3C-carborundum, B_C defect, charge -1, defect conc. 1E20 cm-3, w/o free-carrier scattering | PBEsol (partly with r²SCAN force constants) + T-matrix and Boltzmann transport (remark: the same calculation in r2SCAN missed its lab check on dopants that give free carriers; the defect's scattering is probably a little low; the change in the bonds probably reaches beyond the atoms calculated) | lattice contribution to the thermal conductivity at 200 K 762 W m⁻¹ K⁻¹ | lattice contribution to the thermal conductivity at 400 K 293 W m⁻¹ K⁻¹ | lattice contribution to the thermal conductivity at 600 K 181 W m⁻¹ K⁻¹
carbon (Fd-3m), Zn_i defect, neutral, defect concentration 1 × 10²⁰ cm⁻³ | HSE06 (partly with r²SCAN force constants) + T-matrix and Boltzmann transport (remark: the same calculation in r2SCAN missed its lab check; from a small supercell, whose images affect the defect strongly) | lattice contribution to the thermal conductivity at 200 K 805 W m⁻¹ K⁻¹ | lattice contribution to the thermal conductivity at 400 K 397 W m⁻¹ K⁻¹ | lattice contribution to the thermal conductivity at 600 K 357 W m⁻¹ K⁻¹
corundum (aluminium oxide), F_O defect, charge state +1, free-carrier scattering neglected, defect concentration 1 × 10²⁰ cm⁻³, directionally averaged | PBEsol (partly with r²SCAN force constants) + T-matrix and Boltzmann transport (remark: the same calculation in r2SCAN missed its lab check on dopants that give free carriers; the defect's scattering is probably a little low) | lattice contribution to the thermal conductivity at 200 K 63.4 W m⁻¹ K⁻¹ | lattice contribution to the thermal conductivity at 400 K 23.9 W m⁻¹ K⁻¹ | lattice contribution to the thermal conductivity at 600 K 15.4 W m⁻¹ K⁻¹
cubic aluminium antimonide, Si_Sb defect, charge -1, defect conc. 1E20 cm-3, w/o free-carrier scattering | r²SCAN + T-matrix and Boltzmann transport (remark: this method missed its lab check on dopants that give free carriers; the defect's scattering is probably a little low) | lattice contribution to the thermal conductivity at 200 K 45.1 W m⁻¹ K⁻¹ | lattice contribution to the thermal conductivity at 400 K 25.1 W m⁻¹ K⁻¹ | lattice contribution to the thermal conductivity at 600 K 17.3 W m⁻¹ K⁻¹
diamond cubic elemental silicon (Fd-3m), Ta_Si defect, neutral charge state, 1 unpaired electron, defect concentration 1 × 10²⁰ cm⁻³ | r²SCAN + T-matrix and Boltzmann transport (remark: this method missed its lab check; leaves out scattering by the defect's spin or reorientation; rough, as its electronic state depends on the k-points; sensitive to a small gap between the defect's levels) | lattice contribution to the thermal conductivity at 200 K 63.1 W m⁻¹ K⁻¹ | lattice contribution to the thermal conductivity at 400 K 41.0 W m⁻¹ K⁻¹ | lattice contribution to the thermal conductivity at 600 K 31.1 W m⁻¹ K⁻¹
cubic boron monoarsenide (F-43m), Al_i defect, charge +1, defect conc. 1E20 cm-3, w/o free-carrier scattering | r²SCAN + T-matrix and Boltzmann transport (remark: this method missed its lab check on dopants that give free carriers; rough, as its electronic state depends on the k-points) | lattice contribution to the thermal conductivity at 200 K 184 W m⁻¹ K⁻¹ | lattice contribution to the thermal conductivity at 400 K 101 W m⁻¹ K⁻¹ | lattice contribution to the thermal conductivity at 600 K 77.7 W m⁻¹ K⁻¹
MgO (Fm-3m), F on O's site, charge +1, no free-carrier scattering, 1e20 defects/cm³ | r²SCAN + T-matrix and Boltzmann transport (remark: this method missed its lab check on dopants that give free carriers; the defect's scattering is probably a little low) | lattice contribution to the thermal conductivity at 200 K 78.1 W m⁻¹ K⁻¹ | lattice contribution to the thermal conductivity at 400 K 36.0 W m⁻¹ K⁻¹ | lattice contribution to the thermal conductivity at 600 K 22.8 W m⁻¹ K⁻¹
α-gallia, Sb_Ga defect, neutral defects, 1 × 10²⁰ cm⁻³, directionally averaged | PBEsol (partly with r²SCAN force constants) + T-matrix and Boltzmann transport (remark: the same calculation in r2SCAN missed its lab check) | lattice contribution to the thermal conductivity at 200 K 20.5 W m⁻¹ K⁻¹ | lattice contribution to the thermal conductivity at 400 K 9.71 W m⁻¹ K⁻¹ | lattice contribution to the thermal conductivity at 600 K 6.57 W m⁻¹ K⁻¹
zinc-blende AlAs (F-43m), O on As's site, charge +1, O relaxed off the site, no free-carrier scattering, 1e20 defects/cm³ | HSE06 (partly with r²SCAN force constants) + T-matrix and Boltzmann transport (remark: the same calculation in r2SCAN missed its lab check on dopants that give free carriers; the defect's scattering is probably a little low) | lattice contribution to the thermal conductivity at 200 K 43.4 W m⁻¹ K⁻¹ | lattice contribution to the thermal conductivity at 400 K 26.5 W m⁻¹ K⁻¹ | lattice contribution to the thermal conductivity at 600 K 19.9 W m⁻¹ K⁻¹
IGZO (R3m), Na_Zn defect, orientationally averaged, ordered configuration, 1×10²⁰ cm⁻³ defects in the -1 charge state, without scattering by free carriers | HSE06 (partly with r²SCAN force constants) + T-matrix and Boltzmann transport (remark: the same calculation in r2SCAN missed its lab check on dopants that give free carriers; the defect's scattering is probably a little low; the change in the bonds probably reaches beyond the atoms calculated; the real, disordered material conducts heat much less well) | lattice contribution to the thermal conductivity at 200 K 39.3 W m⁻¹ K⁻¹ | lattice contribution to the thermal conductivity at 400 K 16.7 W m⁻¹ K⁻¹ | lattice contribution to the thermal conductivity at 600 K 10.6 W m⁻¹ K⁻¹
wurtzite zinc monoxide, Hf_Zn defect, charge state +2, free-carrier scattering neglected, defect concentration 1 × 10²⁰ cm⁻³, directionally averaged | r²SCAN + T-matrix and Boltzmann transport (remark: this method missed its lab check on dopants that give free carriers; the defect's scattering is probably a little low; the change in the bonds probably reaches beyond the atoms calculated) | lattice contribution to the thermal conductivity at 200 K 33.6 W m⁻¹ K⁻¹ | lattice contribution to the thermal conductivity at 400 K 19.7 W m⁻¹ K⁻¹ | lattice contribution to the thermal conductivity at 600 K 13.7 W m⁻¹ K⁻¹
BN (F-43m), Ru on B's site, charge +1, no free-carrier scattering, 1e20 defects/cm³ | HSE06 (partly with r²SCAN force constants) + T-matrix and Boltzmann transport (remark: the same calculation in r2SCAN missed its lab check on dopants that give free carriers; the defect's scattering is probably a little low; from a small supercell, whose images affect the defect strongly) | lattice contribution to the thermal conductivity at 200 K 453 W m⁻¹ K⁻¹ | lattice contribution to the thermal conductivity at 400 K 337 W m⁻¹ K⁻¹ | lattice contribution to the thermal conductivity at 600 K 289 W m⁻¹ K⁻¹
2H-aluminium nitride, H_N defect, q = 0, H displaced into an interstitial–vacancy-like geometry, n_def = 1 × 10²⁰ cm⁻³, isotropic average | r²SCAN + T-matrix and Boltzmann transport (remark: this method missed its lab check) | lattice contribution to the thermal conductivity at 200 K 191 W m⁻¹ K⁻¹ | lattice contribution to the thermal conductivity at 400 K 107 W m⁻¹ K⁻¹ | lattice contribution to the thermal conductivity at 600 K 78.0 W m⁻¹ K⁻¹
rutile SnO2 (P42/mnm), Si on Sn's site, neutral, 1e20 defects/cm³, averaged over directions | PBEsol (partly with r²SCAN force constants) + T-matrix and Boltzmann transport (remark: the same calculation in r2SCAN missed its lab check) | lattice contribution to the thermal conductivity at 200 K 47.9 W m⁻¹ K⁻¹ | lattice contribution to the thermal conductivity at 400 K 23.3 W m⁻¹ K⁻¹ | lattice contribution to the thermal conductivity at 600 K 15.3 W m⁻¹ K⁻¹
zinc-blende indium monophosphide, Sb_In defect, q = +1, S = 1/2, n_def = 1 × 10²⁰ cm⁻³, no scattering by free electrons or holes | PBEsol (partly with r²SCAN force constants) + T-matrix and Boltzmann transport (remark: the same calculation in r2SCAN missed its lab check on dopants that give free carriers; the defect's scattering is probably a little low; leaves out scattering by the defect's spin or reorientation; from a small supercell, whose images affect the defect strongly) | lattice contribution to the thermal conductivity at 200 K 28.2 W m⁻¹ K⁻¹ | lattice contribution to the thermal conductivity at 400 K 15.8 W m⁻¹ K⁻¹ | lattice contribution to the thermal conductivity at 600 K 10.7 W m⁻¹ K⁻¹
cubic indium sesquioxide, F_O defect, charge +1, defect conc. 1E20 cm-3, w/o free-carrier scattering | r²SCAN + T-matrix and Boltzmann transport (remark: this method missed its lab check on dopants that give free carriers; the defect's scattering is probably a little low; the change in the bonds probably reaches beyond the atoms calculated) | lattice contribution to the thermal conductivity at 200 K 22.4 W m⁻¹ K⁻¹ | lattice contribution to the thermal conductivity at 400 K 9.47 W m⁻¹ K⁻¹ | lattice contribution to the thermal conductivity at 600 K 6.26 W m⁻¹ K⁻¹